Within r2SCAN+rVV10, the band of the rock of CH3 bonded to Si (mixed with the antisymmetric Si-C stretch of CH3 bonded to Si; the 3rd highest in wavenumber of 3 such; 3 modes per cell) at the reacting site after the step O-H* + SiMe3(NMe2) → O-SiMe3* + HNMe2 on dried non-crystalline SiO2 with strained, surface-exposed Si and an areal density of 1.4 free OH per nm² (cell area 1.5 nm²) (remark: such values missed their lab check in r2SCAN+rVV10; one small patch, and a learned potential made the glass; the product may have lower forms) is found to have a harmonic freq. (intensity-weighted avg.) of 693 cm^-1 and a harmonic wavenumber after deuteration (H → D) of 544 cm^-1. Within DFT (PBEsol), the band of the N-H stretch of hydrogen-bonded NH2 bonded to Ga (3 modes per cell) on (0001) surface of GaN with three quarters of the outermost gallium atoms bonded to NH2 and the remainder to NH3 (cell area 1.0 nm²) (remark: the slab has an unscreened polarization field) is found to have a harmonic freq. (intensity-weighted avg.) of 3165 cm^-1. Within rev-vdW-DF2, the band of the bend of SiH bonded to three Ge (mixed with the bend of SiH bonded to two Ge and Si; 2 modes per cell) at the reacting site before the step Si-H* + Hf(NMe2)4 → Si-Hf(NMe2)3* + HNMe2 on hydrogen-terminated Si0.5Ge0.5(100) (2×1 reconstruction, one hydrogen atom at each end of every dimer) (cell area 1.2 nm²) (remark: one random arrangement of the alloy) is found to have a harmonic freq. (intensity-weighted avg.) of 574 cm^-1. The band of the twist of BH2 bonded to Ge and Si (mixed with the Ge-B stretch of BH2 bonded to Ge and Si; the higher in wavenumber of 2 such; one mode per cell) at the reacting site after the step BH3(g) + H* → BH2* + H2(g) (at a surface Ge atom next to Si) on Si(001)-2x1 with a chemisorbed H layer (cell area 2.4 nm²) was studied in DFT (PBEsol) (remark: the product may have lower forms), where its harmonic vibrational wavenumber ν̃ equals 615 cm^-1. The band of the bend of OH bonded to two Hf (mixed with the antisymmetric Hf-O stretch of O bonded to three Hf; the 3rd highest in wavenumber of 5 such; one mode per cell) at the reacting site after the step O-HfCl3* + H2O → O-HfCl2(OH)* + HCl (earlier: HfCl4 binds at O-H and loses Cl as HCl) on hydroxylated monoclinic HfO2(-111) with terminal and bridging OH densities of 2.3 and 2.3 nm⁻² respectively (cell area 1.3 nm²) was studied in rev-vdW-DF2 (remark: such values missed their lab check in r2SCAN+rVV10; the product may have lower forms), where its harmonic vibrational wavenumber ν̃ equals 656 cm^-1. The band of the N-H stretch of weakly hydrogen-bonded NH bonded to two Si (one mode per cell) at the reacting site after the step N-H* + SiH2I2 → N-SiH2I* + HI on β-Si3N4(0001) with 6.0 NH2 and 6.0 NH per nm² (1.5 nm² cell) was studied in rev-vdW-DF2 (remark: such values missed their lab check in r2SCAN+rVV10; the product may have lower forms), where its harmonic vibrational wavenumber ν̃ equals 3355 cm^-1. Within PBEsol at r2SCAN's lattice, a defect pair of Cl substituting for C and N at an interstitial site in 4H-SiC (4H polytype, charge 0, Cs symmetry, local vibrational mode: the only one found about its light atoms) is found to have an ω_harm of 1132 cm^-1. Within r2SCAN meta-GGA, a defect pair of Al substituting for Zn and N substituting for O in wurtzite ZnO [No. 186] (charge 0, Cs symmetry, local vibrational mode: the 7th highest of 9, in a phonon gap) (remark: its lab check passed, but had no case like this) is found to have an ω_harm of 338 cm^-1 and a harmonic LVM frequency (defect nitrogen as ¹⁵N instead of ¹⁴N) of 337 cm^-1. The band of the Ge-H stretch of GeH bonded to three Ge (one mode per cell) at the reacting site before the step GeH3(g) + H* → GeH4(g) (at a surface Ge atom) on H-covered Ge(111) (1.2 nm² cell) was studied in DFT (PBEsol), where its harmonic vibrational wavenumber ν̃ equals 1984 cm^-1. The band of the O-H stretch of OH bonded to two Al (the higher in wavenumber of 2 such; 7 modes per cell) on hydroxyl-terminated α-Al2O3(0001) (15.3 μ-OH/nm²) (cell area 1.4 nm²) was studied in rev-vdW-DF2 (remark: such values missed their lab check in r2SCAN+rVV10), where its harmonic freq. (intensity-weighted avg.) equals 3733 cm^-1. Within ωB97X-D3(BJ), gaseous WHCl⁻ (sextet, anion of: chlorohydridotungsten) is found to have an ω_1 (harmonic, 4 modes in ascending order) of 200 cm^-1, an ω_2 (harmonic, 4 modes in ascending order) of 204 cm^-1, an ω_3 (harmonic, 4 modes in ascending order) of 270 cm^-1 and an ω_4 (harmonic, 4 modes in ascending order) of 1602 cm^-1. The band of the rock of CH3 bonded to Ru and Si (mixed with the rock of CH3 bonded to Si; the 3rd highest in wavenumber of 3 such; 3 modes per cell) at the reacting site before the step Cl* + SiMe3* → SiMe3Cl (earlier: SiMe3Cl dissociates at its bond to Cl) on bare ruthenium (0001) substrate (cell area 1.0 nm²) was studied in r2SCAN+rVV10 (remark: such values missed their lab check in r2SCAN+rVV10), where its harmonic freq. (intensity-weighted avg.) equals 706 cm^-1 and its harmonic wavenumber after deuteration (H → D) equals 523 cm^-1. A defect pair of H at an interstitial site and an O interstitial in bixbyite In2O3 [No. 206] (charge +1, C1 symmetry, local vibrational mode: the 3rd highest of 4, a bend or wag of H across its bond to O) was studied in RPBE at r2SCAN's lattice, where its harmonic vibrational frequency (80-site supercell, single k-point) equals 1031 cm^-1. Within ωB97X-D3(BJ), gaseous P(NH2)⁻ (doublet, anion of: amidophosphorus) is found to have an ω_1 (harmonic, 6 modes in ascending order) of 402 cm^-1, an ω_2 (harmonic, 6 modes in ascending order) of 758 cm^-1, an ω_3 (harmonic, 6 modes in ascending order) of 925 cm^-1, an ω_4 (harmonic, 6 modes in ascending order) of 1583 cm^-1, an ω_5 (harmonic, 6 modes in ascending order) of 3547 cm^-1 and an ω_6 (harmonic, 6 modes in ascending order) of 3626 cm^-1.